DFT results

With GGA-PBEsol, we obtain for CdO3SrZn (space group Cc) an energy of formation of -1.75 eV per atom.

Calculations on Au2Cl5Cs2 (space group P-1) with rev-vdW-DF2 yield an energy of formation of -1.17 eV per atom.

With r2SCAN+D4, we obtain for AlHSe2 (space group Pm) an energy of formation of -0.62 eV per atom.

With r2SCAN+rVV10, we obtain for NiTl (space group P6/mmm) an energy of formation of 0.11 eV per atom.

Calculations on Ac4AuPd11 (space group I4/mmm) with r2SCAN meta-GGA yield an energy of formation of -0.75 eV per atom.

With r2SCAN meta-GGA, we obtain for RuSc2Tc3 (space group P63/mmc) an energy of formation of -0.37 eV per atom.

Calculations on Tl2MgBr2Cl2 (space group I4/mmm) with r2SCAN+rVV10 yield an energy of formation of -1.49 eV per atom.

Calculations on LiSrLaSe3 (space group Imm2) with r2SCAN+rVV10 yield an energy of formation of -2.08 eV per atom.